Crystal & Space group & Case & Method & Remark & Result \\
\hline
Mo & Im-3m, No. 229 & Cr randomly substituted for Mo, 25.0 for every 100 sites of the host lattice, starting from ferromagnetic order & PBEsol & from only two cells & approximate relative contribution of molybdenum to the PDOS at E_F 62 %; approximate relative contribution of chromium to the PDOS at E_F 38 % \\
Ir-Al compound IrAl & Pm-3m, No. 221 & Cl randomly substituted for Ir, concentration 24% on the iridium sublattice, 11.8 per 100 sites overall & r2SCAN on PBEsol geometries & the lattice partly rebuilt itself on relaxing; a cell changed shape, which a film might not allow; not fully relaxed & approximate relative contribution of iridium to the PDOS at E_F 86 %; approximate relative contribution of aluminum to the PDOS at E_F 9 %; approximate relative contribution of chlorine to the PDOS at E_F 5 % \\
W & Im-3m & randomly placed Ti atoms on W sites, 12.0 per 100 lattice sites & r2SCAN on PBEsol geometries & - & approximate relative contribution of tungsten to the PDOS at E_F 83 %; approximate relative contribution of titanium to the PDOS at E_F 17 % \\
nickel silicide NiSi & Pnma, No. 62 & Mg randomly substituted for Si, concentration 24% on the silicon sublattice, 12.0 per 100 sites overall & r2SCAN on PBEsol geometries & a cell changed shape, which a film might not allow & approximate relative contribution of nickel to the PDOS at E_F 85 %; approximate relative contribution of silicon to the PDOS at E_F 13 %; approximate relative contribution of magnesium to the PDOS at E_F 2 % \\
cobalt silicide CoSi2 & Fm-3m, No. 225 & Pd randomly substituted for Co, concentration 9% on the cobalt sublattice, 2.9 per 100 sites overall & r2SCAN on PBEsol geometries & - & approximate relative contribution of cobalt to the PDOS at E_F 73 %; approximate relative contribution of silicon to the PDOS at E_F 23 %; approximate relative contribution of palladium to the PDOS at E_F 4 % \\